DFT results

We ran SCAN on the (010) surface of TiSi [Cmmm] (10.3 Å film) and found that its work function is 3.68 eV. When a (100)-oriented surface of tetragonal InBi intermetallic [P4/nmm, No. 129] (t_film = 7.3 Å) is calculated with WC, the work function is 4.00 eV. When a (11-20)-oriented surface of trigonal tungsten molybdenum carbide (WMoC) [P3m1, No. 156] (t_film = 7.6 Å) is calculated with DFT-PBE, the work function is 4.06 eV. When FeB-type HfSi(001) (t_film = 10.4 Å) is calculated with DFT-PBEsol, the work function is 4.09 eV. We ran DFT-PBE on a (010)-oriented surface of orthorhombic TaWMo intermetallic [Fmm2, No. 42] (t_film = 4.5 Å) and found that its work function is 4.62 eV. When trigonal C2 Si1 W1(11-20) [P3m1, No. 156] (t_film = 7.7 Å) is calculated with DFT-PBE, the work function is 4.55 eV. We ran MS2 on an Al substitutional on Ge in a sheet of Ge1 Se1 (12.5% Al substitution) and found that its work function is 3.44 eV. When the (11-20) surface of AgCrSeTe [R3m] (8.6 Å film) is calculated with vdW-DF-cx, the work function is 5.15 eV. We ran DFT-r2SCAN on hexagonal ordered Ta0.5Nb0.5C(11-20) [P-6m2, No. 187] (t_film = 4.5 Å) and found that its work function is 3.93 eV. When orthorhombic Ge1 Mo1 Si1(100) [Cmmm, No. 65] (t_film = 4.6 Å) is calculated with DFT-PBE, the work function is 4.41 eV. When the (010) surface of TaNb3Ru4 [Cmmm] (5.9 Å film) is calculated with DFT-PBEsol, the work function is 4.51 eV. When the (010) surface of MoP4 [C2/c] (11.1 Å film) is calculated with DFT-PBEsol, the work function is 3.92 eV. We ran DFT-PBEsol on a (11-20) film of SrSi2 (about 10 Å thick, with Ca for the outermost Sr) and found that its work function is 4.00 eV. When orthorhombic ordered Sn0.5Si0.5(100) [Pmma, No. 51] (hydrogen-terminated film, 8.5 Å thick) is calculated with PBE+D3(BJ), the work function is 4.08 eV. We ran DFT-PBE on rock-salt HfC(110) (t_film = 9.7 Å) and found that its work function is 3.47 eV. Experimentally, HfC (Fm-3m) has a work function of 4 eV. When the (11-20) surface of HfZrCN [P3m1] (9.6 Å film) is calculated with optB88-vdW, the work function is 3.85 eV. When the (001) surface of ScAg2 [I4/mmm] (9.0 Å film) is calculated with optB88-vdW, the work function is 4.35 eV. When a neutral vacant Se site in a sheet of hafnium selenide (HfSe2) (periodic cell with 36 atoms) is calculated with DFT (LDA), the work function is 5.05 eV. We ran rev-vdW-DF2 on a free-standing 2D crystal of tetragonal ordered FeS0.5Se0.5 [P4mm, No. 99] (3 ML) (remark: doubtful) and found that its work function is 4.57 eV. We ran DFT-PBEsol on the (110) surface of VNbN2 [Cmc21] (7.9 Å film) and found that its work function is 2.95 eV. When a (100)-cut slab of vanadium oxide (VO2) (ca. 9 Å thick) is calculated with RPBE, the work function is 5.76 eV. When a (11-20)-oriented surface of rhombohedral NiCu2Al intermetallic [R-3m, No. 166] (t_film = 6.5 Å) is calculated with DFT-PBEsol, the work function is 4.52 eV. When a free-standing 2D crystal of rhombohedral manganese nickel telluride (MnNiTe2) [R3m, No. 160] (4 ML) is calculated with rev-vdW-DF2 (remark: doubtful), the work function is 4.50 eV. When a (0001)-oriented surface of hexagonal platinum silicide (Pt2Si3) [P63/mmc, No. 194] (t_film = 18.1 Å) is calculated with DFT-PBEsol, the work function is 4.32 eV.